DFT results

compound; space group; system; observed; theory; remark; work function φ [eV]
TiNbRu₂; Fm-3m, #225; (110)-oriented surface, thickness t = 8.7 Å; -; r2SCAN meta-GGA; -; 4.52
VB2; -; (11-20) film, about 8 Å thick, with Ta for the outermost V; -; DFT-LDA; -; 4.91
hcp technetium; P6₃/mmc, #194; (10-10)-oriented surface, thickness t = 9.4 Å; Tc (P63/mmc): work function = 4.58 eV (polycrystal); DFT (PBE); -; 4.51
ZrSi2; Cmcm; (001) surface, 3.7 Å film; ZrSi2 (Cmcm): work function = 3.95 eV; DFT-LDA; -; 4.40
dhcp K; P63/mmc; (10-10) surface, 4.1 Å film; K (Im-3m): work function = 2.2 eV (photoelectric); r2SCAN meta-GGA; -; 2.32
Heusler ScAu₂In; -; (110)-oriented surface, thickness t = 4.7 Å; -; DFT (PBEsol); -; 4.29
B2 RuTi; Pm-3m, #221; (110)-oriented surface, thickness t = 4.4 Å; -; DFT (PBEsol); -; 4.49
HfVSi₄; Amm2, #38; (010)-oriented surface, thickness t = 5.4 Å; -; DFT (PBE); -; 4.56
HfPt₃S₃Te₃Se₂; -; two-dimensional crystal; -; WC; doubtful; 4.73
NiCoSi₄; R-3m, #166; (11-20)-oriented surface, thickness t = 3.8 Å; -; DFT (PBE); -; 4.64
tantalum disulphide; -; neutral S monovacancy (V_S) in a sheet, supercell size: 36 atoms; -; DFT (PBEsol); doubtful; 5.15
CoNiGeSi; P2₁, #4; (100)-oriented surface, thickness t = 13.7 Å; -; DFT (PBE); -; 4.57